Simulation summary

isolated Ag adatom at a close-packed step edge of Ta(110) by r²SCAN+rVV10 (remark: this method missed its lab check on barriers; the slab's magnetism may be an artefact) => hopping barrier along the step's foot 0.313 eV